First-principles data

[r2SCAN+D3(BJ)] WMoSe2Te2 (P-6m2), -2.25% biaxial strain in the (0001) plane: calculated Eg^dir = 0.670 eV
[DFT (r2SCAN)] CuPtCrF6 (P-31c): maximum local spin moment = 2.950 Bohr magnetons